GGA-PBEsol gives ordered YSi<sub>1.5</sub>Ge<sub>1.5</sub> (C2/m, no. 12) (2/2 superlattice) a mean atomic volume of 19.2 Å³/atom.
HSE predicts that Co1 Ni2 Pd1 (R-3m, no. 166) (remark: doubtful: the cell isn't fully relaxed) has a calculated band gap E<sub>g</sub> of 0.00 eV.
GGA-PBEsol gives AlB2-type tungsten diboride a ΔH<sub>f</sub> of -0.13 eV atom⁻¹.
Experiment gives HfSiO4 (I41/amd) a formation enthalpy of -2050.6 kJ/mol (hafnon (zircon structure), 298 K, drop solution calorimetry). GGA-PBEsol gives hafnium silicate (HfSiO<sub>4</sub>) (I4<sub>1</sub>/amd, no. 141) a ΔH<sub>f</sub> of -3.32 eV atom⁻¹.
MACE-MPA-0 (machine-learned potential) gives Ge1 Mn2 Pd4 Si1 (C2/m, no. 12) (2/2 superlattice) a K<sub>0</sub> of 124 GPa.
r²SCAN predicts that As1 Ba1 Co2 Ga1 (Cmme, no. 67) (2/2 superlattice) (remark: doubtful) has a magnetization M of 0.01 Bohr magnetons per atom.
PET-OMAD-S (machine-learned potential) predicts that Cd1 Mg2 S1 Se3 Zn1 (Cm, no. 8) (1/1 superlattice) has a mean atomic volume of 24.7 Å³/atom.
r²SCAN predicts that Ag4Au2InSn (P3m1) (2 + 2 superlattice) has a volumetric mass density of 11.45 g/cm³ and a mean bond length at the Sn site for 12-fold coordination of 3.082 Å.
HSE predicts that Cu2 Mo1 Ta1 Ti2 (P4mm, no. 99) (1/1 superlattice) has a mean atomic volume of 15.0 Å³/atom.
GGA-PBEsol gives Pt3 Ti2 (Cmcm, no. 63) a near-Fermi-level density of states (DOS, window half-width ≈ 0.4 eV) of 0.715 states/eV per atom.
Measurements on Nb2C (phase not stated) find a formation enthalpy of -45.4 kcal/mol (298 K). PET-OMat-S (machine-learned potential) predicts that diniobium carbide (Nb<sub>2</sub>C) (P-3m1, no. 164) has a ΔH<sub>f</sub> of -0.50 eV atom⁻¹.
optB88-vdW gives Al3 Cu1 Pt2 Rh2 (Pmmm, no. 47) (1/1 superlattice) (remark: doubtful: it includes the strain energy of another functional's geometry) a ΔH<sub>f</sub> of -0.85 eV atom⁻¹.
r²SCAN gives Pt5 Sn1 (Cmmm, no. 65) a ΔH<sub>f</sub> of -0.24 eV atom⁻¹.
MACE-MPA-0 (machine-learned potential) predicts that La2AlFeO6 (Fm-3m) (1 + 1 superlattice) has a K<sub>0</sub> of 163 GPa.
GGA-PBEsol predicts that magnesium germanium phosphide (MgGeP<sub>2</sub>) (R3m, no. 160) has a ΔH<sub>f</sub> of -0.15 eV atom⁻¹.
rev-vdW-DF2 gives an ultrathin sheet of ordered GeSe<sub>0.5</sub>Te<sub>0.5</sub> (two monolayers stacked with a 180° twist, selenium above deeper-lying germanium) an interlayer binding energy E<sub>b</sub> of the two sheets of 0.385 J m⁻².
r²SCAN gives B2 Ti1 V1 (C2/m, no. 12) (2/2 superlattice) a ΔH<sub>f</sub> of -0.88 eV atom⁻¹.
vdW-DF-cx gives Al1 B1 Bi4 In4 P2 (C222, no. 21) (1/1 superlattice) a near-Fermi-level density of states (DOS, window half-width ≈ 0.4 eV) of 0.126 states/eV per atom.
MACE-MPA-0 (machine-learned potential) gives Co1 Fe1 Zr4 (I422, no. 97) a mean atomic volume of 18.5 Å³/atom.
As measured, TaN (phase not stated) has a formation enthalpy of -252 kJ/mol (298 K). HSE predicts that θ-TaN (P-6m2) has a ΔH<sub>f</sub> of -1.29 eV atom⁻¹.
GGA-PBEsol gives Au1 In1 Pd3 (C2/c, no. 15) a mean atomic volume of 15.9 Å³/atom.
EAM (force field) gives Co1 Fe1 Pd3 (R3m, no. 160) a K<sub>0</sub> of 186 GPa.
MS-PBEl gives B1 C1 Ru2 (P-6m2, no. 187) (1/1 superlattice) a ΔH<sub>f</sub> of 0.13 eV atom⁻¹.
MACE-MPA-0 (machine-learned potential) gives TiNi2SiGe (P4/mmm) (2 + 2 superlattice) a K<sub>0</sub> of 174 GPa.